Simulation summary

compound; symmetry; functional; energy of the cheapest swap of two unlike atoms [eV]
Th2Al2C3; C2/m; r²SCAN; 4.85
cubic SnRh2Li; Fm-3m; r²SCAN; 1.58